DFT results

PBE predicts that S_Se (site 2 of 3) in Hf2Se6Zr in P-3m1 (1 of 24 replaced) (remark: doubtful: it includes the strain energy of another functional's geometry) has a substitution energy of -0.36 eV. PBE gives the MnP(1 0 0) surface in Pnma (film thickness 5.1 Å) a density of states within about 0.2 eV of the Fermi level of 0.702 states/eV per atom, a spin polarisation near the Fermi level of -29.54 % and a largest spin moment on one atom of 2.680 μB. PBE gives the diamond-cubic Ge(1 1 1) surface (10.0 Å film with H-terminated surfaces) a distance between the film's outermost nuclei other than H of 7.354 Å and a shortest distance between two atoms other than H of 2.479 Å. PET-OMAD-S (machine-learned potential) predicts that a neutral H interstitial in Y2Sc2InN5 in C2/m (30-atom cell, from the pure elements) has a defect formation energy of 0.48 eV. BLYP+D3 predicts that the Al4GaP5(1 0 0) surface in I-4m2 (film thickness 7.8 Å) has an ionization energy of 5.31 eV. LDA predicts that a nanosheet of CSi has an electron affinity of 2.79 eV. HSE06 predicts that the Ge2Mg6Si(1 0 0) surface in Immm (film thickness 9.1 Å) has a theoretical band gap of 0.85 eV. PBEsol gives a neutral Cr vacancy in spinel CdCr2Se4 in Fd-3m (28-atom cell) a net spin moment of the cell of 18 μB and a largest spin moment on one atom of 2.751 μB.